Calculated properties

Q: What does HSE06 give for Tl₂ThTe₃ (C2/m)?
A: The calculated electronic band gap is 1.8 eV.

Task: estimate the r2SCAN+rVV10 result for the K₂GeSe₃(101) surface (P1̄).
Answer: γ_surf 0.2 J m-2

Q: What does r2SCAN+rVV10 give for struvite-type TlMgPO₄·6H₂O?
A: The magnetization M is 0.0 μ_B/atom.

Task: estimate the r2SCAN+rVV10 result for AcHg₂In (Cmcm).
Answer: formation energy from the elements -0.5 eV per atom

Task: estimate the r2SCAN+rVV10 result for ScIn2Se4 (R-3m).
Answer: bulk modulus B 35 GPa

Q: What does an optimally tuned hybrid (PBE-based) give for Ruddlesden-Popper Sr2TiO4 (I4/mmm)?
A: The optimally tuned short-range exact-exchange fraction is 23.2 % and the spread of the Wannier function used for tuning is 1.35 Å².

Task: estimate the Boltzmann equation in r2SCAN result for LuSnSbO6 (P21/c).
Answer: off-diagonal share of the lattice thermal conductivity at 300 K from r2SCAN Boltzmann transport 5.61 %, κL,max/κL,min (r2SCAN, 300 K) 1.26, lattice thermal conductivity along the least conductive direction at 300 K (r2SCAN) 6.23 W/m·K, average frequency-normalised phonon broadening at 300 K at the r2SCAN level 1.1 % and direction-averaged lattice contribution to the thermal conductivity at 300 K from Boltzmann transport theory at the r2SCAN level 6.85 W/m·K

Task: estimate the r2SCAN result for the (001) surface of VW2Mo2 (C2/m).
Answer: work function φ 4.0 eV

Task: estimate the PBEsol result for Zr₄TaC₄ (I4/m).
Answer: ωln 29.8 meV, λL (clean limit) 66 nm, ξ_clean 102 nm, spread of SC gap Δ(k) over the FS 82 % and electron–phonon coupling constant times mean square phonon energy 991 meV²

Task: estimate the Boltzmann equation in r2SCAN+U result for InMoO₄ (Cmmm) (remark: without scattering by spins).
Answer: lattice thermal conductivity anisotropy κ_max/κ_min at 300 K (r2SCAN+U) 2.87, smallest principal value of the r2SCAN+U lattice thermal conductivity tensor at 300 K 9.74 W/m·K and κl,avg (300 K, phonon BTE, r2SCAN+U) 17.31 W/m·K

Q: What does Boltzmann equation in r2SCAN+U give for CeMnTeO₆ (P3̄1c)?
A: The κC/(κP + κC) at T = 300 K (r2SCAN+U phonon BTE) is 7.16 % and the mean phonon Γ/ω at 300 K (r2SCAN+U BTE) is 2.15 %.

Q: What does r2SCAN+rVV10 give for Sc₃Ga₄ (Immm)?
A: The bulk modulus B is 86 GPa.

Q: What does r2SCAN give for Mg2ZrIn4 (I4/mmm)?
A: The ratio of the second-largest to the largest principal plasma energy is 1, the integrated solar absorptance A_sol of an optically flat surface is 27 %, the luminous transmittance in daylight (10 nm film) is 12 %, the localized surface plasmon resonance quality factor −ε1/ε2 at 633 nm is 0.44, the reflectivity at 633 nm is 70 % and the reflectance difference between polarizations at 633 nm is 5 points.

Q: What does r2SCAN+rVV10 give for Ag₂ZnIn₂S₅ (C222₁)?
A: The shear elastic modulus is 16 GPa and the elastic modulus (E) is 46 GPa.

Task: estimate the r2SCAN result for the ordered Cd₀.₅Zn₀.₅S(112) surface (P4̄m2).
Answer: E_vac − E_VBM 6.3 eV

Q: What does r2SCAN+rVV10 give for InSb2Te4 (R-3m)?
A: The ratio of the second-largest to the largest principal plasma energy is 1, the integrated solar absorptance A_sol of an optically flat surface is 38 %, the luminous transmittance in daylight (10 nm film) is 11 %, the localized surface plasmon resonance quality factor −ε1/ε2 at 633 nm is 0.00, the reflectivity at 633 nm is 59 % and the reflectance difference between polarizations at 633 nm is 4 points.

Q: What does r2SCAN give for Nb₄Co₄Si₇ (I4/mmm)?
A: The hyperbolic bandwidth is 0.00 eV, the minimum principal-axis plasma energy ħω_p,min is 2.14 eV, the ratio of the second-largest to the largest principal plasma energy is 0.75, the luminous transmittance in daylight (200 nm film) is 0.00 % and the localized surface plasmon resonance quality factor −ε1/ε2 at 555 nm is 0.00.

Q: What does r2SCAN give for Mn₂AlB₄ (Immm)?
A: The formation energy from the elements is -0.3 eV per atom.

Task: estimate the PBEsol result for BaCo₂Ge₂ (I4/mmm).
Answer: magnetization M 0.0 μ_B/atom

Task: estimate the r2SCAN result for ZrIr (Cmcm).
Answer: bulk modulus B 200 GPa

Task: estimate the r2SCAN+rVV10 result for ZrSe3 (P21/m).
Answer: phonon thermal conductivity κph in the direction where it is highest, from the Boltzmann equation with r2SCAN at 300 K 7.98 W/m·K

Task: estimate the Meep, on r2SCAN+U with the gap of HSE06 result for Na3MoO4 (Pmn21).
Answer: wire-grid extinction ratio (ER) at λ = 365 nm 0.8 dB and pass-axis transmittance of the wire grid at 365 nm 92 %

Task: estimate the HSE06 result for MgBeS₂ (I4̄2d).
Answer: calculated minimum direct band gap 4.15 eV

Task: estimate the r2SCAN result for MnPd₁₂Cu₆ (R3̄) (remark: the magnetic order is undecided).
Answer: largest atomic magnetic moment 4.17 μB, μ0M 0.24 T, absolute DOS spin polarization at EF 11 % and energy gain of the FM state over the most stable alternative spin configuration -9 meV per magnetic atom

Q: What does r2SCAN give for FeNi₈ (I4/mmm)?
A: The bulk modulus B is 219 GPa.

Q: What does r2SCAN give for the (111) surface of NaRu2O4 (Pnma)?
A: The γ_surf is 1.4 J m-2.

Task: estimate the r2SCAN+U result for pseudobrookite ferric titanate.
Answer: largest atomic magnetic moment 3.90 μB, μ0M 0.00 T and energy gain of the FM state over the most stable alternative spin configuration -116 meV per magnetic atom

Task: estimate the HSE06 result for LaRhTeO₆ (P3̄1c) (temperature: 300).
Answer: largest principal value of the lattice thermal conductivity tensor at 300 K (HSE06, phonon BTE) 10.43 W/m·K, directionally averaged lattice thermal conductivity κL of the isotopically pure crystal at 300 K from the HSE06 phonon BTE 9.27 W/m·K, HSE06-BTE ratio of four-phonon to total scattering for heat-conducting modes at T = 300 K 4.5 %, cutoff MFP giving half of the total lattice thermal conductivity at 300 K by the BTE with the HSE06 hybrid functional 30.4 nm, BTE-calculated a-axis lattice thermal conductivity κL at T = 300 K at the HSE06 level 10.43 W/m·K and lattice thermal conductivity κb at 300 K from HSE06 BTE calculations 10.43 W/m·K

Q: What does r2SCAN+rVV10 give for the CdInAsS(112̄0) surface (R3m)?
A: The γ_surf is 0.6 J m-2.

Q: What does r2SCAN+rVV10 give for the HgSb₂(110) surface (I4₁22)?
A: The γ_surf is 0.3 J m-2.

Q: What does r2SCAN+rVV10 give for SmNi₂Sb₂ (P4/nmm)?
A: The formation energy from the elements is -0.7 eV per atom.

Task: estimate the HSE06 result for Sc2SnTe4 (Pnma).
Answer: calculated minimum direct band gap 1.33 eV, density 5.61 g/cm3 and energy above the convex hull of competing phases 35 meV per atom